DFT results

rhombohedral ZnGaPS (R3m) / r2SCAN+rVV10 / mass density: 4.08 g/cm³ / cohesive energy E_c: 3.35 eV/atom / DOS at E_F: 0.058 per eV per atom
GaSe/HfNBr bilayer / r2SCAN+rVV10 with HSE06 band edges / conduction band lineup (top layer measured from the bottom layer): 0.671 eV
ScS (100) on Bi₂SiO₅ (110) / r2SCAN+rVV10 with HSE06 band edges (remark: this method failed a lab check: a barrier's change between two metals on one substrate) / n-type Schottky barrier height: 0.272 eV / p-type Schottky barrier height: 3.47 eV
Mo (110) on Ar (111), lattice match 2 / r2SCAN+rVV10 with HSE06 band edges (remark: this method failed a lab check: a barrier's change between two metals on one substrate) / n-type Schottky barrier height: 3.76 eV / p-type Schottky barrier height: 6.66 eV
Zn₃Mo₂O₉ (001) grown on Ca₂Ta₂O₇ (100) / r2SCAN+rVV10 with HSE06 band edges / valence band lineup (film measured from the substrate): -0.649 eV / conduction band lineup (film measured from the substrate): 0.0439 eV
Tl contact to SiGe (100) / DFT-r2SCAN / interfacial energy: 0.770 J m-2
interface between Cr (110) and TiO₂ (110) (brookite type) / r2SCAN+rVV10 (remark: this method failed a lab check: a work of adhesion's change between two substrates) / work of separation: 1.98 J m-2 / adhesion work (no more than twice the surface energy of the metal): 1.98 J m-2 / contact angle: 112 deg
CaS (100) grown on SrHfO₃ (010) / r2SCAN+rVV10 / work of separation: 1.78 J m-2 / minimum atom–atom distance between film and substrate: 2.45 Å / potential step due to the interface dipole: 0.577 eV
triclinic In₂Nb₂O₇ (P1) / DFT-r2SCAN / volume: 15.3 A^3/atom
Fm-3m Rb2PbCl6(110) on Pnma GeS(001) / r2SCAN+rVV10 / work of separation: 0.415 J m-2 / minimum atom–atom distance between film and substrate: 2.24 Å / potential step due to the interface dipole: 0.976 eV
AlSb (110) grown on In₂O₃ (110) / r2SCAN+rVV10 with HSE06 band edges / valence band lineup (film measured from the substrate): 2.98 eV / conduction band lineup (film measured from the substrate): 1.93 eV
Bi₂O₂Se (103) grown on CaMg₂Sb₂ (0001) / r2SCAN+rVV10 / work of separation: 0.922 J m-2 / minimum atom–atom distance between film and substrate: 1.97 Å / potential step due to the interface dipole: 0.321 eV
β-Ga2O3–β-Ga1.25Al0.75O3 heterointerface, coherently strained to (010)-oriented β-Ga1.25Al0.75O3 / a dielectric-dependent hybrid with spin–orbit coupling (remark: this method failed a lab check: barrier for holes) / valence band lineup (first layer measured from the second layer): -0.0316 eV
Ir contact to GaP (110) / r2SCAN with HSE06 band edges (remark: this method failed a lab check: a barrier's change between two contacts on one III–V crystal; this method failed a lab check: a barrier's change between two nitrides or other such compounds on Si or Ge) / n-type Schottky barrier height: 1.24 eV / p-type Schottky barrier height: 0.997 eV
C2/m NbTe2(10-1) on C2221 Y3TaO7(010) / r2SCAN+rVV10 / minimum atom–atom distance between film and substrate: 1.93 Å / potential step due to the interface dipole: 1.40 eV
interface between Cu (001) and rhombohedral perovskite-structured LaAlO₃ (112̄0) / r2SCAN+rVV10 (remark: this method failed a lab check: a work of adhesion's change between two substrates) / work of separation: 1.20 J m-2 / adhesion work (no more than twice the surface energy of the metal): 1.20 J m-2 / contact angle: 114 deg